Simulation summary

When H(C) in 3C-silicon carbide (F-43m) (q = +3) is calculated with DFT-r2SCAN (remark: rough, as an atom is too loosely held to be harmonic), the radial force constant of the shortest H–Si pair is -0.1 eV/Å² and the k_stretch(H–Si) for the 2nd–4th closest Si atoms to H is -1.9 eV/Å².